Formula; Space group; Theory; Result
Mg(BF4)2; P-3m1; r2SCAN+rVV10; "calculated density 2.68 g/cc; E_hull (compound itself excluded from the hull) -45 meV atom⁻¹; E_coh 5.27 eV/atom"
orthorhombic AcSCl; Pbca, no. 61; r2SCAN+rVV10; "calculated density 5.34 g/cc; E_hull (compound itself excluded from the hull) 23 meV atom⁻¹; E_coh 5.46 eV/atom"
tetragonal intermetallic Lu7Pt16Cu8Be; I4/mmm, no. 139; DFT (r2SCAN); "calculated density 16.15 g/cc; E_hull (compound itself excluded from the hull) 39 meV atom⁻¹; E_coh 5.74 eV/atom; density of states at the Fermi level 0.12 per eV per atom"
trigonal platinum gold titanium telluride PtAuTiTe6; P312, no. 149; r2SCAN+D4; "calculated density 8.35 g/cc; density of states at the Fermi level 0.55 per eV per atom"